(0001) face of 4H-SiC fully covered with OH, one on each surface Si atom, ordered monolayer of the silanetriol C6H3F5O3Si (O-H* + R-Si(OH)3 → O-Si(OH)2R* + H2O, R = pentafluorophenyl)
functional: r2SCAN+rVV10 on rev-vdW-DF2 geometries
remark: this kind of calculation missed its lab check; on the hexagonally stacked one of this polytype's two terraces; the silanes aren't cross-linked
packing density with the lowest energy per molecule among 3.05, 3.49 and 4.07: 3.05 molecules/nm²